Calculated properties

According to LAK ΔSCF on r2SCAN geometries, a Ga atom (neighbours O at 1.83, 1.84 and 1.88 Å; H at 1.65 Å; nearest metal In at 3.02 Å; 1.65 Å from the defect) at an O vacancy holding one H (charge +1; as H on metal; the missing O was bonded to 2 In, 1 Ga and 1 Zn; nearest metals Ga at 1.8 Å, In at 2.2 Å, In at 2.6 Å, Zn at 3.6 Å and Zn at 3.7 Å) in amorphous InGaZnO4 with a low mass density of 5.53 g cm⁻³ (remark: not checked against measurements; a learned potential made the glass; includes a lasting rearrangement of the glass; without the cell's charged background, about 0.2 eV higher per unit of positive charge) has a Ga 2p core-level binding energy shift relative to the Ga average in the defect-free film of -0.05 eV.